First-principles data

We ran rev-vdW-DF2 on the elementary step CCC(C)O* + * → CCCC* + O* on Ru(10-11) and found that its TS C···O distance (bond cleavage) is 2.00 Å, its magnitude of the TS imaginary frequency with the slab atoms held fixed is 414 cm^-1, its Q_ads^TS (Bader, net) is -1.81 e and its ZPE difference between transition state and initial state is -0.05 eV.
When the surface reaction HCHO* → CH2* + O* on the Si-terminated IrSi(011) surface (axes b < a < c) is calculated with rev-vdW-DF2, the TS C···O distance (bond cleavage) is 2.23 Å, the magnitude of the TS imaginary frequency with the slab atoms held fixed is 373 cm^-1, the Q_ads^TS (Bader, net) is -1.28 e and the ZPE difference between transition state and initial state is -0.08 eV.
When the elementary step CH3OH* + * → CH3* + OH* on Rh(111) is calculated with rev-vdW-DF2, the TS C···O distance (bond cleavage) is 1.94 Å, the magnitude of the TS imaginary frequency with the slab atoms held fixed is 564 cm^-1, the Q_ads^TS (Bader, net) is -0.13 e and the ZPE difference between transition state and initial state is -0.13 eV.
When the elementary step CHC(O)CH2O* + * → CH2C(CH)O* + O* on Cu(111) is calculated with rev-vdW-DF2, the TS C···O distance (bond cleavage) is 2.21 Å, the magnitude of the TS imaginary frequency with the slab atoms held fixed is 289 cm^-1, the Q_ads^TS (Bader, net) is -1.64 e and the ZPE difference between transition state and initial state is -0.08 eV.
When the elementary step CH2OH* + * → CH2* + OH* on Mo(110) is calculated with rev-vdW-DF2, the TS C···O distance (bond cleavage) is 1.73 Å, the magnitude of the TS imaginary frequency with the slab atoms held fixed is 396 cm^-1, the Q_ads^TS (Bader, net) is -0.72 e and the ZPE difference between transition state and initial state is -0.07 eV.
When the CO(a) → C(a) + O(a) step on a NiSi2(111) slab with Si termination is calculated with rev-vdW-DF2, the TS C···O distance (bond cleavage) is 2.42 Å, the magnitude of the TS imaginary frequency with the slab atoms held fixed is 261 cm^-1, the Q_ads^TS (Bader, net) is -2.78 e and the ZPE difference between transition state and initial state is -0.05 eV.
When the reaction CH2OH* → CH2* + OH* on Al-terminated RuAl(100) is calculated with rev-vdW-DF2, the TS C···O distance (bond cleavage) is 2.31 Å, the magnitude of the TS imaginary frequency with the slab atoms held fixed is 204 cm^-1, the Q_ads^TS (Bader, net) is -1.41 e and the ZPE difference between transition state and initial state is -0.13 eV.
We ran rev-vdW-DF2 on the reaction CHOH* → CH* + OH* on Si-terminated PtSi(011) (axes b < a < c) and found that its TS C···O distance (bond cleavage) is 1.91 Å, its magnitude of the TS imaginary frequency with the slab atoms held fixed is 385 cm^-1, its Q_ads^TS (Bader, net) is -1.20 e and its ZPE difference between transition state and initial state is -0.06 eV.
When the reaction COOH* → CO* + OH* on Al/Ni-terminated NiAl(110) is calculated with rev-vdW-DF2, the TS C···O distance (bond cleavage) is 1.51 Å, the magnitude of the TS imaginary frequency with the slab atoms held fixed is 92 cm^-1, the Q_ads^TS (Bader, net) is -0.79 e and the ZPE difference between transition state and initial state is -0.07 eV.
We ran rev-vdW-DF2 on the dissociation of adsorbed CH2OH into adsorbed CH2 and OH on the Si-terminated Mo5Si3(110) surface and found that its TS C···O distance (bond cleavage) is 1.88 Å, its magnitude of the TS imaginary frequency with the slab atoms held fixed is 374 cm^-1, its Q_ads^TS (Bader, net) is -0.90 e and its ZPE difference between transition state and initial state is -0.10 eV.
We ran rev-vdW-DF2 on O atom transfer from adsorbed HCHO to the Si-terminated CoSi2(111) surface, leaving CH2* and found that its TS C···O distance (bond cleavage) is 1.86 Å, its magnitude of the TS imaginary frequency with the slab atoms held fixed is 442 cm^-1, its Q_ads^TS (Bader, net) is -1.59 e and its ZPE difference between transition state and initial state is -0.06 eV.
When the elementary step CH2OH* + * → CH2* + OH* on Co(0001) is calculated with rev-vdW-DF2, the TS C···O distance (bond cleavage) is 1.95 Å, the magnitude of the TS imaginary frequency with the slab atoms held fixed is 329 cm^-1, the Q_ads^TS (Bader, net) is -0.61 e and the ZPE difference between transition state and initial state is -0.09 eV.
When the reaction CH3O* → CH3* + O* on Ir(111) is calculated with rev-vdW-DF2, the TS C···O distance (bond cleavage) is 1.88 Å, the magnitude of the TS imaginary frequency with the slab atoms held fixed is 588 cm^-1, the Q_ads^TS (Bader, net) is -0.47 e and the ZPE difference between transition state and initial state is -0.10 eV.
We ran rev-vdW-DF2 on the reaction CH3OH* → CH3* + OH* on Ni/Si-terminated NiSi(111) and found that its TS C···O distance (bond cleavage) is 2.11 Å, its magnitude of the TS imaginary frequency with the slab atoms held fixed is 343 cm^-1, its Q_ads^TS (Bader, net) is -0.51 e and its ZPE difference between transition state and initial state is -0.16 eV.
We ran rev-vdW-DF2 on the reaction CH3OH* → CH3* + OH* on Ru/Si-terminated CsCl-type RuSi(110) and found that its TS C···O distance (bond cleavage) is 2.30 Å, its magnitude of the TS imaginary frequency with the slab atoms held fixed is 222 cm^-1, its Q_ads^TS (Bader, net) is -0.58 e and its ZPE difference between transition state and initial state is -0.19 eV.
When the reaction CHOH* → CH* + OH* on Si-terminated MnP-type RhSi(011) (axes b < a < c) is calculated with rev-vdW-DF2, the TS C···O distance (bond cleavage) is 1.95 Å, the magnitude of the TS imaginary frequency with the slab atoms held fixed is 324 cm^-1, the Q_ads^TS (Bader, net) is -1.23 e and the ZPE difference between transition state and initial state is -0.07 eV.
When the reaction CH3O* → CH3* + O* on Si-terminated ZrSi2(021) (axes c < a < b) is calculated with rev-vdW-DF2, the TS C···O distance (bond cleavage) is 2.04 Å, the magnitude of the TS imaginary frequency with the slab atoms held fixed is 439 cm^-1, the Q_ads^TS (Bader, net) is -1.15 e and the ZPE difference between transition state and initial state is -0.12 eV.
When the reaction CH2C(O)CHCCH* → CH2CCHCCH* + O* on Al/Ir-terminated IrAl(110) is calculated with rev-vdW-DF2, the TS C···O distance (bond cleavage) is 2.08 Å, the magnitude of the TS imaginary frequency with the slab atoms held fixed is 366 cm^-1, the Q_ads^TS (Bader, net) is -1.94 e and the ZPE difference between transition state and initial state is -0.09 eV.
When HCHO* → CH2* + O* on C49 TiSi2(021) (Si-terminated, a < c < b setting) is calculated with rev-vdW-DF2, the TS C···O distance (bond cleavage) is 1.72 Å, the magnitude of the TS imaginary frequency with the slab atoms held fixed is 493 cm^-1, the Q_ads^TS (Bader, net) is -1.57 e and the ZPE difference between transition state and initial state is -0.08 eV.
When the elementary step CHCO* + * → CHC* + O* on W(110) is calculated with rev-vdW-DF2, the TS C···O distance (bond cleavage) is 1.60 Å, the magnitude of the TS imaginary frequency with the slab atoms held fixed is 352 cm^-1, the Q_ads^TS (Bader, net) is -1.83 e and the ZPE difference between transition state and initial state is -0.06 eV.